| compound | space group | system | method | outward displacement of the outermost Pd atoms relative to the slab centre [Å] |
|---|---|---|---|---|
| LaPd4Pt2 | I4/mmm | (1 0 1) surface plane, terminated by 2 Pd, with Pt beneath | r2SCAN | -0.07 |